{"formula": "ordered Zr0.5Hf0.5C", "sg": "R-3m", "case": "(10-10) surface, 3.8 Å slab", "xc": "PBEsol", "surface energy [J/m²]": 3.02}